Simulation summary

1. ScZrNO2 in #74: SCAN hole effective mass (harmonic mean over directions) 0.350 m_e
2. Li4HfS4 in I-42m: r2SCAN hole effective mass (harmonic mean over directions) 1.637 m_e, Hill-averaged shear modulus G_H 14.75 GPa, VRH Young's modulus 37.30 GPa, stiffness matrix element C11 59.75 GPa, stiffness matrix element C12 12.62 GPa
3. Sr2LaNbO6 in #12: r2SCAN hole effective mass (harmonic mean over directions) 3.194 m_e
4. Lu2Ni2O7 in #227: r2SCAN hole effective mass (harmonic mean over directions) 1.463 m_e, Hill-averaged shear modulus G_H 124.8 GPa, VRH Young's modulus 314.7 GPa, stiffness matrix element C11 373.9 GPa, stiffness matrix element C12 142.1 GPa
5. GeSSe in Ima2, on the lattice of SiSSe: rVV10 hole effective mass (harmonic mean over directions) 1.742 m_e
6. Y4Hf3Si3O18 in #8: r2SCAN+rVV10 hole effective mass (harmonic mean over directions) 1.665 m_e
7. BaPdS2 in #63, biaxially strained by -3% in the (001) plane, cell otherwise fixed: optB88-vdW (remark: doubtful: the gap is so narrow that the bands may be inverted) hole effective mass (harmonic mean over directions) 1.084 m_e
8. Ac2HfN2S2 in #139, uniaxial strain ε = +1.5% along [001]: r2SCAN hole effective mass (harmonic mean over directions) 0.385 m_e, E_strain 1.914 meV per atom, uniaxial stress (+ tensile, − compressive) 2.073 GPa
9. C13H10N4O5 in #5: r2SCAN+D3(BJ) (remark: doubtful) hole effective mass (harmonic mean over directions) 3.643 m_e
10. Sr3V2O8 in #5, biaxial ε_∥ = +0.8%, (001) plane: PBEsol (remark: doubtful) hole effective mass (harmonic mean over directions) 3.454 m_e
11. Y3AsO6 in #148: r2SCAN+rVV10 (remark: doubtful) hole effective mass (harmonic mean over directions) 2.442 m_e
12. KZnCoH6 in P312, at 20 GPa: r2SCAN (remark: doubtful: the gap is so narrow that the bands may be inverted) hole effective mass (harmonic mean over directions) 0.766 m_e
13. Ga2Si2O7 in #12: PBEsol hole effective mass (harmonic mean over directions) 1.560 m_e
14. RbK4LiAs2 in #166: HLE16 (remark: doubtful) hole effective mass (harmonic mean over directions) 1.939 m_e
15. Sc2S2Se in #71: r2SCAN hole effective mass (harmonic mean over directions) 0.353 m_e
16. Rb2MgF2I2 in #139: r2SCAN hole effective mass (harmonic mean over directions) 1.002 m_e, Hill-averaged shear modulus G_H 9.30 GPa, VRH Young's modulus 24.12 GPa, stiffness matrix element C11 36.06 GPa, stiffness matrix element C12 34.06 GPa
17. Pb2ScTaO6 in #25: r2SCAN (remark: doubtful) hole effective mass (harmonic mean over directions) 0.570 m_e
18. KSrBi in P4/nmm: TASK (remark: doubtful) hole effective mass (harmonic mean over directions) 5.444 m_e
19. Mg2CdS2Te in #36, biaxial ε_∥ = +1.5%, (001) plane: r2SCAN (remark: doubtful) hole effective mass (harmonic mean over directions) 1.952 m_e
20. Ti5Pt4NiGe5 in #160: revTPSS hole effective mass (harmonic mean over directions) 0.811 m_e
21. Mg4Ge3Se5Te2 in R3m, -1% biaxial strain in the (0001) plane: PBEsol hole effective mass (harmonic mean over directions) 0.549 m_e, E_strain 1.642 meV per atom, average in-plane normal stress (+ tensile, − compressive) -1.157 GPa
22. KNbO3 in #99, +5.4% shear, axes [110] and [001]: PBEsol (remark: doubtful) hole effective mass (harmonic mean over directions) 1.486 m_e
23. ZnMg4Se2Te3 in #12: r2SCAN (remark: doubtful) hole effective mass (harmonic mean over directions) 0.550 m_e
24. SrCu2O2 in #141, biaxial ε_∥ = +3%, (100) plane: PBEsol hole effective mass (harmonic mean over directions) 0.674 m_e, E_strain 12.04 meV per atom
25. CSe2 in #136, +1.5% shear, axes [110] and [001]: PBEsol+D3 (remark: doubtful) hole effective mass (harmonic mean over directions) 0.951 m_e
26. SrCuSeF in P4/nmm, -0.75% biaxial strain in the (001) plane: PBEsol (remark: doubtful) hole effective mass (harmonic mean over directions) 0.600 m_e
27. CsY2TlS4 in #187: r2SCAN hole effective mass (harmonic mean over directions) 0.834 m_e
28. AcLaTl2Te3Se in #12, biaxial ε_∥ = -0.5%, (001) plane: PBEsol hole effective mass (harmonic mean over directions) 0.267 m_e, E_strain 0.259 meV per atom, average in-plane normal stress (+ tensile, − compressive) -0.232 GPa
29. dimorphite (As4S3), biaxially strained by +1% in the (001) plane, cell otherwise fixed: SCAN hole effective mass (harmonic mean over directions) 1.786 m_e
30. orthorhombic-I HfO2, +4.5% shear, axes [001] and [010]: PBEsol hole effective mass (harmonic mean over directions) 2.141 m_e, E_strain 9.412 meV per atom, τ_shear 6.082 GPa
31. SnGeSTe in Pm, -1.5% uniaxial strain along [010]: r2SCAN+rVV10 hole effective mass (harmonic mean over directions) 0.286 m_e, E_strain 1.089 meV per atom, uniaxial stress (+ tensile, − compressive) -0.860 GPa
32. RbIn2TlSe4 in P-6m2: PBEsol hole effective mass (harmonic mean over directions) 0.682 m_e